Calculated properties

According to r2SCAN on r2SCAN+rVV10 geometries, one Kr atom in a-Ga2O3 (most favorable site in one cell, center to nearest glass atom 1.38 Å before insertion, shortest contact after insertion 2.78 Å for Kr–O) (remark: not checked against measurements; a learned potential made the glass; bonds of the glass change) has a solution energy (from the free gas, negative if bound) of 1.53 eV.

According to one-shot HSE06 on r2SCAN+rVV10 orbitals and geometries, an isolated slab with 6 metal-atom layers built from bulk P21/c Hf0.5Zr0.5O2 in the (111) orientation (Hf and Zr in alternate planes, bare, doped with 1 La for Hf and 1 interstitial H per 49 Å² cell, dopants in the middle layers) (remark: not checked against measurements; the k-mesh can miss a band edge) has an ionisation energy (face with the higher vacuum level) of 7.87 eV, an ionisation energy (face with the lower vacuum level) of 7.83 eV, an electron affinity (face with the higher vacuum level) of 2.49 eV, an electron affinity (face with the lower vacuum level) of 2.45 eV and a calculated band gap (counting any surface states) of 5.38 eV.

At the HSE06 ΔSCF level, a Ga atom (bonded to 4 O at 1.81 to 1.89 Å; 2.2 Å from the defect's centre; 4.4 Å into the amorphous InGaZnO4 from the interface) at a Ga vacancy with added 2 H (charge -1; 2.4 Å into the amorphous InGaZnO4 from the interface) in a stack of amorphous SiO2 on amorphous InGaZnO4 (remark: atoms' shifts narrowly missed their lab check; one small model of the interface; includes a wider rearrangement of the stack; atoms move off their sites) shows a core-level Ga 2p binding-energy shift (relative to the mean line inside the amorphous InGaZnO4 without the defect) of -0.04 eV.

At the r2SCAN ΔSCF on r2SCAN+rVV10 geometries level, a Cl atom (bonded to Si of the surface) of adsorbed atomic Cl on silicon (100) surface in the 2×1 reconstruction with one hydrogen atom bonded to each dimer atom (adsorbed at an areal density of 0.85/nm²) (remark: not checked against measurements; a bond of the surface opens) shows a core-level Cl 2p3/2 binding-energy shift (relative to Cl bonded to H in gaseous HCl) of -3.42 eV, an initial-state part of the Cl 2p3/2 shift (relative to Cl bonded to H in gaseous HCl) of -0.26 eV and a final-state (screening) part of the Cl 2p3/2 shift (relative to Cl bonded to H in gaseous HCl) of -3.16 eV.

According to PBE0-D3(BJ)//ωB97X-D3(BJ), the product adduct in the gas-phase ligand-exchange reaction of Pt(CH2CHCH2)2 with SiCl(CH3)3 to give Pt(CH2CHCH2)Cl and Si(CH2CHCH2)(CH3)3 (calculated as a singlet) (remark: not checked against measurements) has an enthalpy at 298 K relative to the separated reactants of -14.7 kJ/mol.

According to r2SCAN ΔSCF on r2SCAN+rVV10 geometries, a Ti atom (bonded to 4 F, and to Ru of the surface) of intact adsorbed TiF4 on uncovered (0001) face of ruthenium (adsorbed at an areal density of 0.99/nm²) (remark: not checked against measurements; less sure for a transition metal in a compound) has a core-level Ti 2p3/2 binding-energy shift (relative to Ti bonded to 4 F in gaseous TiF4, after adding the adsorbate-free surface's work function) of -6.50 eV, an initial-state part of the Ti 2p3/2 shift (relative to Ti bonded to 4 F in gaseous TiF4, after adding the adsorbate-free surface's work function) of -1.51 eV and a final-state (screening) part of the Ti 2p3/2 shift (relative to Ti bonded to 4 F in gaseous TiF4, after adding the adsorbate-free surface's work function) of -4.99 eV.

According to r2SCAN+rVV10, the band of the symmetric C-H stretch of CH3 bonded to C (2 modes per cell) at the reacting site after the step ZnEt* → Zn* + Et* (earlier: ZnEt2 dissociates at its bond to Et) on bare Ir(111) (1.0 nm² cell) (remark: noisy force constants; the product may have lower forms) has a Cartesian force constant between the bond's two atoms (along the bond) of 28.2 eV/Å².

At the r2SCAN on r2SCAN+rVV10 geometries level, intact adsorbed MoOCl4 on Mo(110), with half a layer of O in threefold hollows (2×1) (coverage 0.89 per nm²) (remark: partly dissociated, with a bond stretched by over 18%; at best metastable, as a reacted form is lower) shows a work function with the adsorbate of 5.94 eV.

At the CCSD(T)//ωB97X-D3(BJ) level, gaseous FeI(CO)3 (name: tricarbonyliodoiron) (remark: not checked against measurements; a ground state's spin is unsure; spin-contaminated; probably a little low, as the bonds to iodine come out too short) shows an anion vertical detachment energy of 3.11 eV.

According to HSE, La_{Mo} in 2H-molybdenum ditelluride (P6_3/mmc, #194) (using elemental reference phases for the atomic chemical potentials) (remark: a hybrid suits this metal reservoir poorly; not checked against measurements) has a formation energy with Fermi level in mid gap of -0.29 eV, a most stable charge with Fermi level in mid gap of -1 e, a formation energy with Fermi level at valence band top (charge 0) of -0.11 eV, a formation energy with Fermi level at valence band top (charge -1) of 0.31 eV, a formation energy with Fermi level at valence band top (charge -2) of 1.04 eV and a formation energy with Fermi level at valence band top (charge -3) of 2.11 eV.

At the r2SCAN ΔSCF on r2SCAN+rVV10 geometries level, an O atom (in a molecule with no bond to the surface; bonded to C and Si; accepting 2 H bonds from O) of intact adsorbed SiMe3(OEt) on (0001)-oriented α-Al2O3 with its surface hydroxylated to 15.3 bridging OH per nm² (adsorbed at an areal density of 0.73/nm²) (remark: its lab check passed, but had no case like this) shows a core-level O 1s binding energy (from the vacuum level of the adsorbate-free surface, calibrated to one measured line) of 536.81 eV, a core-level O 1s binding-energy shift (relative to the substrate's own line) of 2.57 eV, an initial-state part of the O 1s shift (relative to the substrate's own line) of 2.09 eV and a final-state (screening) part of the O 1s shift (relative to the substrate's own line) of 0.48 eV.

According to RPBE on r2SCAN geometries, an excess Pd atom in non-crystalline TaC (initially placed in the largest voids and relaxed, averaged over sites) (remark: not checked against measurements; a learned potential made the glass; the glass settled further at some sites) has a solution energy (against bulk Pd) of -0.36 eV.